| compound | symmetry | functional | mean distance from the La site to its 8 nearest neighbours [Å] |
|---|---|---|---|
| lanthanum orthoniobate (LaNbO$_{4}$) | P2/c | DFT-PBEsol | 2.485 |